Computed values

TiN (Fm-3m) by RPBE on rescaled r2SCAN geometries (remark: not checked against measurements) → bulk ballistic conductance per unit area along [110] at 300 K 1.23 ×10¹⁵ S/m²
Mo3Si (Pm-3n) by DFT-r2SCAN (remark: not checked against measurements) → bulk ballistic conductance per unit area along [010] at 300 K 0.826 ×10¹⁵ S/m²
Au (Fm-3m) by DFT-r2SCAN (remark: not checked against measurements) → bulk ballistic conductance per unit area along [110] at 300 K 0.902 ×10¹⁵ S/m²
MoSi2 (I4/mmm) by DFT-r2SCAN (remark: not checked against measurements) → bulk ballistic conductance per unit area along [100] at 300 K 0.108 ×10¹⁵ S/m²
TiSi2 (Cmcm) by DFT-r2SCAN (remark: not checked against measurements) → bulk ballistic conductance per unit area along [001] at 300 K 0.375 ×10¹⁵ S/m²
IrAl (Pm-3m) by PBEsol on rescaled r2SCAN geometries (remark: not checked against measurements) → bulk ballistic conductance per unit area along [100] at 300 K 0.343 ×10¹⁵ S/m²
Pt (Fm-3m) by r2SCAN on rescaled PBEsol geometries (remark: not checked against measurements) → bulk ballistic conductance per unit area along [1-10] at 300 K 2.03 ×10¹⁵ S/m²
CuAl2 (I4/mcm) by RPBE on rescaled r2SCAN geometries (remark: not checked against measurements) → bulk ballistic conductance per unit area along [010] at 300 K 0.943 ×10¹⁵ S/m²
Al (Fm-3m) by RPBE on rescaled r2SCAN geometries (remark: not checked against measurements) → bulk ballistic conductance per unit area along [1-21] at 300 K 1.48 ×10¹⁵ S/m²
IrSi (Pnma) by PBEsol on rescaled r2SCAN geometries (remark: not checked against measurements) → bulk ballistic conductance per unit area along [10-1] at 300 K 0.271 ×10¹⁵ S/m²
MoP (P-6m2) by DFT-r2SCAN (remark: not checked against measurements) → bulk ballistic conductance per unit area along [0001] at 300 K 0.734 ×10¹⁵ S/m²
Os (P6_3/mmc) by PBEsol on rescaled r2SCAN geometries (remark: not checked against measurements) → bulk ballistic conductance per unit area along [1-210] at 300 K 1.19 ×10¹⁵ S/m²
Co (P6_3/mmc) by DFT-PBEsol (remark: not checked against measurements) → bulk ballistic conductance per unit area along [10-10] at 300 K 1.09 ×10¹⁵ S/m²
Ir (Fm-3m) by PBEsol + non-self-consistent spin-orbit coupling on rescaled r2SCAN geometries (remark: not checked against measurements) → bulk ballistic conductance per unit area along [110] at 300 K 1.94 ×10¹⁵ S/m²
Cu (Fm-3m) by DFT-r2SCAN (remark: not checked against measurements) → bulk ballistic conductance per unit area along [011] at 300 K 1.17 ×10¹⁵ S/m²
Mo3Al (Pm-3n) by DFT-r2SCAN (remark: not checked against measurements) → bulk ballistic conductance per unit area along [010] at 300 K 0.575 ×10¹⁵ S/m²